CuAl7 [P4/mmm]; HSE06 (remark: doubtful); N(E) within ~0.2 eV of EF: 0.314 states/eV per atom
ScHfN [P-6m2]; LDA (VWN); N(E) within ~0.2 eV of EF: 0.391 states/eV per atom
titanium monoselenide [P-6m2], on the lattice of TiS; LDA; N(E) within ~0.2 eV of EF: 0.186 states/eV per atom; mean carrier speed at the Fermi energy: 2.407 10⁵ m/s
Ti3Ag [Pm-3n], -2% biaxial strain in the (001) plane; OFR2; N(E) within ~0.2 eV of EF: 1.125 states/eV per atom; E_strain: 12.07 meV/atom; mean in-plane stress σ∥ (positive = tensile): -5.666 GPa
Sc2IrAg [Fm-3m]; v2-sregTM; N(E) within ~0.2 eV of EF: 0.595 states/eV per atom; mean carrier speed at the Fermi energy: 4.716 10⁵ m/s
MgScAgNi [F-43m]; HISS; N(E) within ~0.2 eV of EF: 0.514 states/eV per atom; mean carrier speed at the Fermi energy: 6.958 10⁵ m/s; G_VRH: 31.02 GPa; VRH Young's modulus: 83.31 GPa; elastic tensor component C11: 121.7 GPa; elastic tensor component C12: 71.70 GPa
RuPdNi2Ge2 [P4mm]; LDA; N(E) within ~0.2 eV of EF: 0.728 states/eV per atom
TiAl2 [Cmmm], +2.25% shear strain between [100] and [001]; LDA; N(E) within ~0.2 eV of EF: 0.435 states/eV per atom; E_strain: 2.525 meV/atom; shear stress component: 2.390 GPa
CaCoCu2 [R3m]; PBEsol+SOC; N(E) within ~0.2 eV of EF: 1.100 states/eV per atom; highest spin moment of any atom: 1.152 μB; maximum on-site orbital magnetic moment (absolute value): 0.147 μB
BaIrRhO6 [P312], -1% uniaxial strain along [0001]; r2SCAN; N(E) within ~0.2 eV of EF: 0.461 states/eV per atom; E_strain: 0.377 meV/atom; σ (uniaxial, tension positive): -0.778 GPa
LaNi3Si [P4mm]; HSE06; N(E) within ~0.2 eV of EF: 0.536 states/eV per atom
NiAu2Zn3 [P4/mmm]; WC; N(E) within ~0.2 eV of EF: 0.344 states/eV per atom
Ta2Pd [I4/mmm]; optB86b-vdW; N(E) within ~0.2 eV of EF: 0.892 states/eV per atom; mean carrier speed at the Fermi energy: 3.999 10⁵ m/s
Fe6Ga2C [P4/mmm]; HSE06; N(E) within ~0.2 eV of EF: 0.260 states/eV per atom; spin polarization near EF: -54.11 %; highest spin moment of any atom: 3.105 μB
Mo [Im-3m], +1.6% biaxial strain in the (110) plane; LDA; N(E) within ~0.2 eV of EF: 0.607 states/eV per atom; mean carrier speed at the Fermi energy: 8.039 10⁵ m/s; E_strain: 11.62 meV/atom; mean in-plane stress σ∥ (positive = tensile): 7.175 GPa
AuCuZnAl [F-43m]; r2SCAN+rVV10; N(E) within ~0.2 eV of EF: 0.174 states/eV per atom; mean carrier speed at the Fermi energy: 14.79 10⁵ m/s